Simulation summary

When ScPd4Zn5 (P4/mmm) is calculated with r2SCAN, the net magnetization is 0.0 Bohr magnetons per atom.
When Ta2NiTe6 (C2/m) is calculated with r²SCAN+rVV10, the number of electrons in occupied 3d states per Ni atom is 8.9, the E_F-referenced center of mass of the occupied Ni 3d partial DOS is -1.72 eV, the number of electrons in occupied 5d states per Ta atom is 4.0, the E_F-referenced center of mass of the occupied Ta 5d partial DOS is -2.67 eV, the number of electrons in occupied 5s states per Te atom is 1.8 and the E_F-referenced center of mass of the occupied Te 5s partial DOS is -11.41 eV.